DFT results

r²SCAN predicts that monoclinic Ag2CdIn2 (space group C2/m) has an enthalpy of formation of -0.1 eV/atom. r2SCAN+U predicts that cubic Ba4Cu3SnO9 (space group Pm-3n) has a distance between the nearest copper and oxygen atoms of 1.92 angstrom, a distance between the nearest tin and oxygen atoms of 2.07 angstrom and a distance between the nearest barium and oxygen atoms of 2.82 angstrom. r²SCAN gives orthorhombic TiNbZnIn (space group Pmmm) an electronic density of states at the Fermi level N(EF) of 0.52 per eV per atom. r2SCAN+rVV10 gives monoclinic BiCdO2At (space group P21/m) an electron band mass of 0.46 m_0. r2SCAN+rVV10 predicts that rhombohedral As2S3 (diarsenic trisulfide) (space group R-3m) has a B/G of 1.54, a longitudinal acoustic velocity of 4.42 km/s, a transverse sound velocity of 2.61 km/s, an average sound speed v_avg of 2.89 km/s, a Debye temperature TD of 315 K and an amorphous limit of the lattice thermal conductivity of 0.72 W/m-K. When As2S3 (amorphous) is measured, the longitudinal speed of sound is 2.6 km/s (298 K), the transverse speed of sound is 1.49 km/s (290 K) and the Debye temperature is 171 K (from elastic constants, sound velocities). r²SCAN gives hexagonal Ti10Si3As3 (space group P-62m) an absorptive part ε2 of the interband dielectric function averaged from 800 to 2500 nm of 37. r2SCAN + spin-orbit coupling gives triclinic C7H14CdN2O11P2 (space group P-1) a spin-orbit-induced spin splitting in the valence band of 0.00 meV, a k-linear spin-splitting coefficient of the valence band of 0.00 eV Å, a CB spin splitting of 0.00 meV and a k-linear conduction-band spin-splitting coefficient of 0.00 eV Å. r²SCAN gives hexagonal Hf3Ti2Ir3 (space group P63/mcm) a closest Ti–Ti contact distance of 2.62 angstrom, a distance between the nearest titanium and iridium atoms of 2.72 angstrom and a distance between the nearest hafnium and iridium atoms of 2.76 angstrom. r²SCAN predicts that tetragonal Ba2V2OSe2F2 (space group I4/mmm) has a dE_g/dP of -27.2 meV/GPa, a calculated band gap volume deformation potential of 1.85 eV, a calculated dE_g^dir/d ln V of -0.16 eV, a d ln μ/d ln V of the magnetic moment μ of 0.19 and a K of 68.0 GPa. r²SCAN gives tetragonal Hf4TiC5 (space group I4/m) a Ti quadrupolar coupling magnitude of 8.00 MHz and a highest nuclear quadrupole resonance frequency of titanium of 1.71 MHz. r²SCAN gives Sr3Ga4Si2 (space group C2/m) a closest Ga–Ga contact distance of 2.43 angstrom, a distance between the nearest gallium and silicon atoms of 2.44 angstrom and a distance between the nearest strontium and gallium atoms of 3.34 angstrom. r²SCAN predicts that monoclinic CaAu3Ge2 (space group C2/m) has a 450 nm reflectance of 57 %, a 550 nm reflectance of 61 %, a 633 nm reflectance of 61 % and a 650 nm reflectance of 60 %. r2SCAN+rVV10 shifted to the HSE06 gap gives triclinic C15H9NO4 (space group P-1) a n(589 nm) at 27° from the b axis of 1.58, a refractive index at 589 nm in a direction 31° from the a axis of 2.17 and a refractive index at 24° from [001] at a wavelength of 589 nm of 3.20. r²SCAN gives cubic HoAuPb (space group F-43m) a percentage of solar radiation absorbed by an opaque slab of 47 %, a luminous transmittance T_lum for a 10 nm thin film of 15 % and an absorptive part ε2 of the interband dielectric function averaged from 800 to 2500 nm of 14. r²SCAN gives Ti4NbRh5 (space group P4/mmm) an electronic density of states at the Fermi level N(EF) of 0.66 per eV per atom. r2SCAN+rVV10 gives triclinic C18H14BrN3O2S (space group P-1) an average QTAIM charge of C of 0.20 e, an average QTAIM charge of H of 0.10 e, an average QTAIM charge of O of -1.18 e, an average QTAIM charge of N of -0.96 e, an average QTAIM charge of S of 0.36 e and an average QTAIM charge of Br of -0.13 e. r²SCAN predicts that Mg3Au4In4 (space group Immm) has an intraband plasma frequency of 6.25 eV, a Fermi velocity vF (rms) of 9.77 ×10⁵ m/s, a λ × ρ0 of 12.9 ×10⁻¹⁶ Ω m², an ωp,min of 6.11 eV, a largest intraband plasma frequency of 6.51 eV and a product of resistivity and electron mean free path along the most favourable axis of 12.1 ×10⁻¹⁶ Ω m². r2SCAN+U gives trigonal CoCrTeO6 (space group P-31c) a μ_Co of 2.70 μ_B, a μ_Cr of -1.91 μ_B and a μ_O of 0.08 μ_B. r2SCAN+U gives monoclinic KMnPO3F3 (space group P21/c) a calculated smallest direct band-gap energy Eg,dir of 1.72 eV. r2SCAN+rVV10 predicts that K3Ca2UTe6 (space group C2/m) has an average volume per atom of 36 Å^3/atom. r²SCAN gives rhombohedral Ag6Ga (space group R-3m) a 450 nm reflectance of 61 %, a 550 nm reflectance of 79 %, a 633 nm reflectance of 89 % and a 650 nm reflectance of 89 %. r2SCAN shifted to the HSE06 gap predicts that rhombohedral K4NpPu3O8 (space group R-3m) has a n⊥c (λ = 589 nm) of 2.88 and an index of refraction along c at a wavelength of 589 nm of 2.04. r2SCAN+rVV10 shifted to the HSE06 gap gives monoclinic C2H16B9N (space group P21) an absorption threshold for vertical transitions at α = 1 μm⁻¹ of 4.58 eV, a calculated energy difference ΔE (absorption onset minus band gap) of 0.05 eV, an absorption threshold for vertical transitions at α = 10 μm⁻¹ of 4.73 eV, a linear absorption coefficient (direct transitions, 589 nm) of 0.00 per μm and an ideal solar cell efficiency η (thickness L = 0.5 μm, direct absorption) of 0.0 %. r2SCAN+rVV10 shifted to the HSE06 gap predicts that orthorhombic Ba2LaInTe5 (space group Cmc21) has a static refractive index n(0) of 2.76, a high-frequency dielectric constant ε∞ of 7.60, a refractive index at a wavelength of 589 nm of 3.12, a long-wavelength Δn of 0.142, a birefringence value (Δn) at λ = 589 nm of 0.276 and an absorption threshold for vertical transitions at α = 1 μm⁻¹ of 1.47 eV.